DFT results

Crystal  Space group  Case  Functional  Unit-cell parameter a [angstrom]  c-axis lattice parameter [angstrom]  Crystal density [g/cm^3]  Mean nearest-neighbour distance [angstrom]  d<sub>min</sub>(P–first shell) [angstrom]  Longest P bond length in the first coordination shell [angstrom]
Al2PAs  R3m  +1.2% biaxial strain in the (0001) plane  GGA-PBEsol  3.989  19.19  3.012  2.403  2.372  2.416